Calculated properties

Calculations on the etch step (*CH2)(*O)2SiF + H(g) → (*CH2)(*O)SiHF + *O• (H• breaking the Si-O back bond, from the Si side; CH2 in place of one of the site's O neighbours) on α-cristobalite SiO2(101) at a single-silanol coverage of 4.9 groups/nm² (1.63 nm² cell) with r2SCAN+rVV10 (remark: the saddle may be that of another motion) yield a zero-point contribution to the activation barrier measured from the adsorbed reactant of 0.12 eV and a ZPE(TS) − ZPE(separated reactants) of 0.16 eV.